Crystal; Space group; Case; Functional; Remark; Result
AlCuAg2; #123; at p = 4 GPa; GGA-PBE; -; "density of states within about 0.2 eV of the Fermi level 0.281 states/eV per atom; mean Fermi velocity 11.05 10⁵ m/s"
NiFeMn2; #123; -2.25% (100) biaxial strain; GGA-PBEsol; -; "density of states within about 0.2 eV of the Fermi level 1.048 states/eV per atom; mean Fermi velocity 2.271 10⁵ m/s; spin polarisation near the Fermi level 26.24 %; largest spin moment on one atom 2.711 μB; energy relative to the unstrained cell 5.789 meV/atom; mean in-plane stress, positive in tension -3.523 GPa"
Pd2GeIn; #21; at p = 7.5 GPa; GGA-PBEsol; -; "density of states within about 0.2 eV of the Fermi level 0.460 states/eV per atom; mean Fermi velocity 6.036 10⁵ m/s"
Pb2SnSr; #123; at p = 0.5 GPa; PW91; doubtful; "density of states within about 0.2 eV of the Fermi level 0.400 states/eV per atom; mean Fermi velocity 4.688 10⁵ m/s"
SbTe; #194; B4-type starting model; r2SCAN meta-GGA; -; "density of states within about 0.2 eV of the Fermi level 0.662 states/eV per atom; mean Fermi velocity 5.439 10⁵ m/s"
Zr2NbO6; Immm; -; GGA-PBE; -; density of states within about 0.2 eV of the Fermi level 0.626 states/eV per atom
ZrWS4; -; freestanding sheet; GGA-PBEsol; -; density of states within about 0.2 eV of the Fermi level 0.583 states/eV per atom
Cu4SrAs2; #166; -2% (0001) biaxial strain; GGA-PBEsol; -; "density of states within about 0.2 eV of the Fermi level 0.278 states/eV per atom; energy relative to the unstrained cell 9.812 meV/atom; mean in-plane stress, positive in tension -4.687 GPa"
W2C; #58; -; r2SCAN meta-GGA; -; "density of states within about 0.2 eV of the Fermi level 0.482 states/eV per atom; energy relative to the P-31m structure -10.21 meV/atom"
FeTi2ScO6; #146; -; WC; -; "density of states within about 0.2 eV of the Fermi level 0.371 states/eV per atom; spin polarisation near the Fermi level -99.20 %; largest spin moment on one atom 3.334 μB"
TiVCN; P4/mmm; -; LAK; -; "density of states within about 0.2 eV of the Fermi level 0.541 states/eV per atom; mean Fermi velocity 4.695 10⁵ m/s"
TaGaCGe; #156; -; GGA-PBEsol; -; density of states within about 0.2 eV of the Fermi level 0.422 states/eV per atom
Sn4CuAu3; #10; -2.4% (010) biaxial strain; LAK; -; density of states within about 0.2 eV of the Fermi level 0.305 states/eV per atom
VNbTa; #74; -; GGA-PBE; -; density of states within about 0.2 eV of the Fermi level 0.994 states/eV per atom
AgCo3; #47; -; PW91; -; "density of states within about 0.2 eV of the Fermi level 1.087 states/eV per atom; mean Fermi velocity 2.787 10⁵ m/s; spin polarisation near the Fermi level -71.87 %; largest spin moment on one atom 1.702 μB"
Pd2LaGe2; #139; cell parameters taken from LaNi2Ge2; LAK; -; density of states within about 0.2 eV of the Fermi level 0.461 states/eV per atom